- NbSSe, two-dimensional crystal, -0.75% uniaxial strain in its plane, at right angles to a shortest lattice vector: DFT (PBE) density of electronic states g(E) within roughly 0.2 eV on either side of the Fermi level 0.928 states/eV per atom, E_strain 0.430 meV/atom, 2D uniaxial stress σ (positive in tension) -0.619 N/m